DFT results

Task: estimate the N12 result for a (101)-oriented surface of AsCuZr4 (P4/mcc) (t_film = 4.1 Å) (remark: doubtful: it includes the strain energy of another functional's geometry).
Answer: surface formation energy 1.77 J/m²

Q: What does LDA give for the (11-20) surface of AgZnGa (P3m1) (8.8 Å film)?
A: The workfunction is 4.56 eV.

Q: What does r2SCAN give for As substituting for Se in MgAl2Se4 (I-4) (1 in 20)?
A: The computed largest energy gap near the Fermi level is 1.675 eV and the computed E_LUMO − E_HOMO is 1.329 eV.

Q: What does HSEsol give for GaO (gallium monoxide) (Imm2)?
A: The computed minimum direct band gap is 2.737 eV.

Q: What does GAM give for Sc(Co) in Co (cobalt) (Fm-3m) (substituted fraction x = 1/27)?
A: The substitution energy E_sub is 0.57 eV.

Q: What does r2SCAN+SOC give for Ba4InMg (P4/mmm) (remark: doubtful: it includes the strain energy of another functional's geometry)?
A: The enthalpy of formation is -0.23 eV atom⁻¹.

Task: estimate the rev-vdW-DF2 result for As2Ni10PbSi (I4/mmm) (remark: doubtful: it includes the strain energy of another functional's geometry).
Answer: excess enthalpy over a mechanical mixture of P4/mmm Ni5PbAs and P4/mmm Ni5SiAs 20.77 meV/atom

Q: What does r2SCAN give for Al(Sb)× (site 1 of 3) in Al5As3InSb3 (P3m1) (36-atom host supercell) (remark: doubtful: the moment doesn't fit the electron count, so bands are partly filled on this k-mesh)?
A: The total spin magnetic moment of the cell is 0.668 μ_B and the max. atomic spin moment ms is 0.059 μ_B.

Q: What does PET-OMAD-S (machine-learned potential) give for Ca(Zn)× in CaMg6Zn6 (P6/mmm) (39-atom host supercell, chemical potentials taken from the elemental phases)?
A: The formation enthalpy is 1.28 eV.

Task: estimate the r2SCAN result for Ir substituting for Co (next to 4 Co, 4 Ru and 4 Ta) in Ta2Ru3Co3 (P-4m2) (1 in 12).
Answer: density of states N(E) averaged over approximately EF ± 0.4 eV 0.994 states/eV per atom

Q: What does SOGGA give for a (100)-oriented surface of GaMgNO (Pca2_1) (t_film = 14.0 Å)?
A: The VBM depth below vacuum is 4.94 eV.

Q: What does PBEsol give for Cu2MnNi (I4/mmm)?
A: The second-order elastic constant C12 is 158.5 GPa, the second-order elastic constant C13 is 139.6 GPa, the second-order elastic constant C33 is 233.7 GPa, the second-order elastic constant C44 is 106.7 GPa, the max. atomic spin moment ms is 3.419 μ_B and the VRH Poisson's ratio is 0.324.

Task: estimate the revTPSS result for a (110)-oriented surface of AgBO2 (silver metaborate) (I-42d) (t_film = 4.9 Å) (remark: doubtful: it includes the strain energy of another functional's geometry).
Answer: surface formation energy 0.36 J/m²

Q: What does PBEsol give for Sn(Al) (site 6 of 7) in Al7As2P5 (Cm) (substituted fraction x = 1/21)?
A: The computed largest energy gap near the Fermi level is 1.303 eV and the computed E_LUMO − E_HOMO is 0.000 eV.

Q: What does MACE-MPA-0 (machine-learned potential) give for K2PdCd2Cl8 (C2/m)?
A: The cell volume per atom is 28.5 Å3/atom.

Q: What does HSE06 give for the (010) surface of GdSeO3Cl (Pnma) (10.5 Å film)?
A: The computed bandgap energy is 5.62 eV.